DFT results

DFT-PBEsol run on BaCu2SiSe4 in No. 23, +0.8% uniaxial strain parallel to [100] finished: energy difference ΔE with respect to the unstrained lattice = 0.285 meV/atom, stress along the uniaxial loading direction (positive for tension) = 0.489 GPa
SevenNet-l3i5 (machine-learned potential) run on Mg6Pd4ZnCdSi4 in No. 8 finished: bulk modulus K = 83 GPa
DFT-PBEsol run on Cr4FeAl2O (chromium iron aluminum oxide) in No. 164 finished: DOS near EF (about ±0.2 eV) = 1.111 states/eV per atom, spin polarisation in the vicinity of the Fermi level = 18.62 %, maximum spin magnetic moment on a single atom = 0.831 Bohr magnetons
PET-OMat-S (machine-learned potential) run on Ti4V2Ge5 (titanium vanadium germanide) in No. 72 finished: isotropic shear modulus μ (Hill approximation) = 95.68 GPa, isotropic Young's modulus in the Voigt–Reuss–Hill (VRH) scheme = 233.2 GPa, VRH Poisson's ratio = 0.218, polycrystalline longitudinal sound velocity = 6.412 km s⁻¹, shear sound speed (polycrystalline) = 3.849 km s⁻¹, Debye temperature from elastic constants = 510.1 K
vdW-DF2 run on Si9C7 in R3m, at 2 GPa (remark: doubtful) finished: DOS near EF (about ±0.4 eV) = 0.220 states/eV per atom
hybrid DFT (HSE06) run on Ba-Pb compound BaPb6 in No. 63 finished: DOS near EF (about ±0.4 eV) = 0.408 states/eV per atom
DFT (LDA) run on AlBN2 in No. 25, 8 GPa finished: mh* (harmonic average over directions) = 1.173 mₑ
DFT-PBEsol run on Ba2Ti2O5 (barium titanium oxide) in No. 47 finished: cell volume per atom = 14 Å³/atom